{"formula": "reaction Sc(Me-amd)Cp2* → Sc(Me-amd)(Cp)* + (Cp)* on Al/Sc-terminated Al3Sc(111) precovered with 3.4 C2H5 per nm²", "case": "2.03 nm² cell, Me-amd: N,N'-dimethylacetamidinate", "xc": "rev-vdW-DF2", "remark": "this method missed its lab check on clean surfaces' barriers; any barrier to entering the layer is left out", "energy of the transition state relative to the gas-phase reactant [eV]": 0.27}
{"formula": "reaction RuF₅* → RuF₄* + F* on Ru/Si-terminated CsCl-type RuSi(110) with 7.2 CH₃ per nm² preadsorbed", "case": "periodic surface cell of 0.97 square nanometres", "xc": "RPBE//rev-vdW-DF2", "remark": "the saddle has no imaginary mode on a rigid slab; the surface itself rearranges; the layer rearranges into a higher form than its reference, and a lower one may exist; the saddle is mainly another motion than the bond's breaking", "energy of the transition state relative to the gas-phase reactant [eV]": 0.33, "energy of the transition state less that on the clean surface, both relative to the gas [eV]": 2.50}
{"formula": "(CH₃)₃CNH₂(ads) → CH₃C(CH₂)(CH₃)NH₂(ads) + H(ads) on Rh(111) with 1.3 nm⁻² of preadsorbed hexafluoroacetylacetonate", "case": "1.57 nm² cell, hfac: hexafluoroacetylacetonate", "xc": "rev-vdW-DF2", "remark": "this method missed its lab check on clean surfaces' barriers; any barrier to entering the layer is left out", "energy of the transition state relative to the gas-phase reactant [eV]": -1.20}
{"formula": "the reaction CH3CH2OH* → CH3CH2O* + H* on Ir(111) precovered with 1.9 hfac per nm²", "case": "1.61 nm² cell, hfac: hexafluoroacetylacetonate", "xc": "RPBE//rev-vdW-DF2", "remark": "any barrier to entering the layer is left out", "energy of the transition state relative to the gas-phase reactant [eV]": 1.08}
{"formula": "decomposition of H₂O* to OH* + H* on the (101̄5) surface of ruthenium precovered with ethylbenzene at 1.8 molecules per square nanometer", "case": "1.69 nm² cell, PhEt: ethylbenzene", "xc": "r2SCAN+rVV10//rev-vdW-DF2", "remark": "the same calculation in rev-vdW-DF2 missed its lab check on clean surfaces' barriers; any barrier to entering the layer is left out", "energy of the transition state relative to the gas-phase reactant [eV]": -0.03}
{"formula": "CH₃CH₂OH* dissociating into CH₃CH₂O* and H* on Mo (110) precovered with 1.1 methylbenzene per square nanometre", "case": "periodic surface cell of 1.75 square nanometres", "xc": "optB88-vdW//rev-vdW-DF2", "remark": "the same calculation in rev-vdW-DF2 missed its lab check on clean surfaces' barriers; any barrier to entering the layer is left out", "energy of the transition state relative to the gas-phase reactant [eV]": -0.66}
{"formula": "reaction Al(CH3CH(CH2)CH3)2(iPr-amd)* → Al(CH3CH(CH2)CH3)2* + iPr-amd* on Al-terminated NiAl(100)", "case": "iPr-amd: N,N'-diisopropylacetamidinate", "xc": "RPBE//rev-vdW-DF2", "remark": "the top lies below the separated reactants or products", "energy of the transition state relative to the gas-phase reactant [eV]": 1.02}
{"formula": "elementary step SiH₃N(CH₃)₂* → SiH₂N(CH₃)₂* + H* on NiSi(111) (Ni/Si termination) precovered with 1.9 cyclopentadienyl (Cp) per nm²", "case": "periodic surface cell of 1.54 square nanometres", "xc": "optB88-vdW//rev-vdW-DF2", "remark": "the same calculation in rev-vdW-DF2 missed its lab check on clean surfaces' barriers; the saddle has no imaginary mode on a rigid slab; any barrier to entering the layer is left out; the saddle is mainly another motion than the bond's breaking", "energy of the transition state relative to the gas-phase reactant [eV]": -0.76}